crystal	space group	case	functional	calculated smallest valence-to-conduction band gap at the same k-point [eV]
MoSeTe	P63mc, no. 186	2D sheet, 2-layer slab	PBE0@PBE	2.120